compound, symmetry, system, method, remark, result
ordered CdS0.5Te0.5, P-4m2, -, PW91, without LO-TO splitting, highest phonon wavenumber at q = 0 (without LO–TO splitting) 240 cm^-1
Al2NP, P3m1, -, AM05, -, atomic volume 15 Å³ per atom
MoWTe4, -, sheet, optB86b-vdW, -, ionization energy 5.0 eV
AgCuBr2, P-4m2, -, PBE+D3(BJ), -, calculated minimum direct energy gap 0.735 eV
GeSi2O6, C2, -, DFT (PBE), -, atomic volume 14 Å³ per atom
KNa4AuSb2, R-3m, -, SevenNet-0+D3(BJ) (machine-learned potential), -, lowest optical-branch frequency at the BZ center (negative for an imaginary mode) 29.03 cm^-1
ordered Sn1.5Ge1.5N4, P-6, (0001)-plane biaxial strain: -3%, HSE06@PBE, -, calculated minimum direct energy gap 2.204 eV
Ru9Rh, P-6m2, -, DFT (r2SCAN), -, "near-Fermi-level density of states (DOS, window half-width ≈ 0.2 eV) 0.828 states/eV per atom"
CuMnSb, I-4m2, +1% [110] uniaxial strain, DFT (PBE), -, unit-cell parameter a 4.329 Å; unit-cell edge length c 6.045 Å; density ρ 7.044 g/cm^3; mean distance to the closest neighbouring atom 2.640 Å; minimum first-shell distance around Sb 2.640 Å; largest Sb–ligand distance in the first coordination shell 2.640 Å
HfAs, Fm-3m, -, DFT (r2SCAN), -, atomic volume 20 Å³ per atom
Co5Ni, P2/m, +1.5% biaxial strain in the (001) plane, DFT (LDA), -, "near-Fermi-level density of states (DOS, window half-width ≈ 0.2 eV) 1.139 states/eV per atom; spin polarization near the Fermi level -70.77 %; highest spin moment of any atom 1.644 Bohr magnetons"
CsSrBr3, Pnma, -2.25% [010] uniaxial strain, DFT (PBE), doubtful, hole effective mass (harmonic mean over directions) 1.173 m₀
Ca3CdF8, Cmmm, -, PET-MAD-S 1.6 (machine-learned potential), -, atomic volume 13 Å³ per atom
Cd2HgZnS4, P3m1, -, DFT (PBE), -, lowest optical-branch frequency at the BZ center (negative for an imaginary mode) 27.19 cm^-1
Mo2Nb2CN3, I4/mmm, at 10 GPa, DFT (r2SCAN), -, atomic volume 10 Å³ per atom
GaYN2, P3m1, -, DFT (PBE), -, lowest optical-branch frequency at the BZ center (negative for an imaginary mode) 119.5 cm^-1